First-principles data

TaNbN2 (space group C2/m), -3% biaxial strain in the (001) plane by DFT-PBEsol → average volume per atom 10.0 Å³ per atom
Li2HfMoO6 (space group R3), +1.6% biaxial strain in the (0001) plane by DFT-PBEsol → average volume per atom 11.4 Å³ per atom